Simulation summary

ordered Ge0.25Si0.75 (P-4m2), Ge-site Au (Au_Ge), an ordered alloy by r2SCAN meta-GGA (remark: may be far off, from a poor partition) → QTAIM charge of the Au atom with the defect in the 0 charge state -1.20 e, QTAIM charge of the Au atom with the defect in the -1 charge state -1.37 e
zinc-blende GeSi (F-43m), Au on Si's site by r2SCAN meta-GGA → QTAIM charge of the Au atom with the defect in the 0 charge state -0.64 e, QTAIM charge of the Au atom with the defect in the -1 charge state -0.72 e
alpha-Ga2O3 (R-3c), Au on Ga's site by r2SCAN meta-GGA → QTAIM charge of the Au atom with the defect in the +2 charge state 1.71 e, QTAIM charge of the Au atom with the defect in the +1 charge state 1.47 e, QTAIM charge of the Au atom with the defect in the 0 charge state 1.22 e, QTAIM charge of the Au atom with the defect in the -1 charge state 0.89 e, QTAIM charge of the Au atom with the defect in the -2 charge state 0.44 e
diamond-cubic Ge, Au substitutional (Au_Ge) by r2SCAN meta-GGA → QTAIM charge of the Au atom with the defect in the +1 charge state -0.58 e, QTAIM charge of the Au atom with the defect in the 0 charge state -0.65 e, QTAIM charge of the Au atom with the defect in the -1 charge state -0.73 e
monoclinic HfO2, Au in an interstitial position (Au_i) by r2SCAN meta-GGA (remark: this charge state isn't settled) → QTAIM charge of the Au atom with the defect in the -2 charge state -0.78 e, QTAIM charge of the Au atom with the defect in the -3 charge state -1.02 e
alpha-quartz SiO2 (P3221), interstitial Au by r2SCAN meta-GGA → QTAIM charge of the Au atom with the defect in the +2 charge state 0.99 e, QTAIM charge of the Au atom with the defect in the +1 charge state 0.54 e, QTAIM charge of the Au atom with the defect in the -1 charge state -0.64 e
ordered In0.125Al0.875N (Cm), Al-site Au (Au_Al), an ordered alloy, on the 4b site with 4 N neighbours at a mean 1.90 Å by r2SCAN meta-GGA → QTAIM charge of the Au atom with the defect in the +2 charge state 0.79 e, QTAIM charge of the Au atom with the defect in the -1 charge state 0.30 e, QTAIM charge of the Au atom with the defect in the -2 charge state 0.02 e
anatase TiO2 (I41/amd), Au on Ti's site by r2SCAN meta-GGA → QTAIM charge of the Au atom with the defect in the +1 charge state 1.81 e, QTAIM charge of the Au atom with the defect in the 0 charge state 1.62 e, QTAIM charge of the Au atom with the defect in the -1 charge state 1.30 e, QTAIM charge of the Au atom with the defect in the -3 charge state 0.50 e
2H-AlN, Al-site Au (Au_Al) by r2SCAN meta-GGA → QTAIM charge of the Au atom with the defect in the +2 charge state 0.81 e, QTAIM charge of the Au atom with the defect in the +1 charge state 0.67 e, QTAIM charge of the Au atom with the defect in the 0 charge state 0.51 e, QTAIM charge of the Au atom with the defect in the -1 charge state 0.32 e, QTAIM charge of the Au atom with the defect in the -2 charge state 0.02 e